Calculations on hexagonal V₂AlC (0001)/hexagonal NbN (101̄0) with r²SCAN+rVV10 yield a work of separation of 4.88 J/m², a shortest distance across of 1.91 Å and a contact potential of -0.718 eV.

Calculations on hexagonal ZrB₂ (101̄1)/chalcopyrite AgGaTe₂ (110) with r²SCAN+rVV10 (remark: this method failed a lab check: work of separation) yield a work of separation of 1.45 J/m².